DFT results

| compound | case | theory | remark | result |
|---|---|---|---|---|
| SiO2 (amorphous, OH surface density 4.1/nm²) | etch step (*O)3Si(OH) + H2O(g) + H2O(g) → (*O)2Si(OH)2 + *OH + H2O(g) (H2O breaking the Si-O back bond, with a second H2O as the proton's relay), scission of the 1.64 Å bond at the Si with starting Si-O bonds of 1.60, 1.63, 1.64 and 1.64 Å, in-plane cell area 1.45 nm² | RPBE//r2SCAN+rVV10 | not checked against measurements; one patch of a glass that a learned potential made; one site of one small amorphous model; the surface is metastable, as it has a lower form | co-adsorption energy of both molecules before reaction (negative if bound) -0.64 eV; reaction energy (from the separated reactants to the separated products) 0.15 eV; reaction energy (from the separated reactants to the separated products, at the best site found) -0.79 eV; reaction energy (from the separated reactants to the adsorbed products, before desorption) -0.03 eV |
| β-Si3N4(0001) with NH2 and NH coverages of 6.0 and 6.0 nm⁻² | etch step (*N)2(*NH)HfF + HF(g) + H2O(g) → (*N)2HfF2···*NH2 + H2O(g) (HF adding across the Hf-N back bond (to *NH), with H2O as the proton's relay; Hf in place of the reacting Si atom; the site also has a dative bond to *NH), periodic slab with a lateral area of 1.50 nm² | HSE06-D3(BJ)//r2SCAN+rVV10 | not checked against measurements | co-adsorption energy of both molecules before reaction (negative if bound) -1.16 eV; reaction energy (from the separated reactants to the separated products) -1.52 eV; reaction energy (from the separated reactants to the adsorbed products, before desorption) -1.88 eV; desorption energy of the gaseous product 0.36 eV |
| (110)-oriented silicon in which every top surface atom carries one H atom | etch step (*Si)(*SiH)2Si(OH) + H2O(g) + H2O(g) → (*SiH)2Si(OH)2 + *SiH + H2O(g) (H2O breaking the Si-Si back bond, with a second H2O as the proton's relay), periodic slab with a lateral area of 1.25 nm² | rev-vdW-DF2//r2SCAN+rVV10 | not checked against measurements | co-adsorption energy of both molecules before reaction (negative if bound) -0.78 eV; reaction energy (from the separated reactants to the separated products) -0.44 eV; reaction energy (from the separated reactants to the adsorbed products, before desorption) -0.89 eV; desorption energy of the gaseous product 0.44 eV |
| amorphous Al2O3 with 7.2 F per nm² | etch step *AlF2 + *O + HF(g) + H2O(g) → *AlF2-F + *O-H + H2O(g) (HF splitting its H-F bond over AlF2 and O, with H2O as the proton's relay), at a site with one Al that starts bonded to F at 1.65, F at 1.72, O at 1.79 and O at 1.82 Å, 1.11 nm² cell | HSE06-D3(BJ)//r2SCAN+rVV10 | not checked against measurements; one patch of a glass that a learned potential made; one site of one small amorphous model; the surface is metastable, as it has a lower form | co-adsorption energy of both molecules before reaction (negative if bound) -2.15 eV |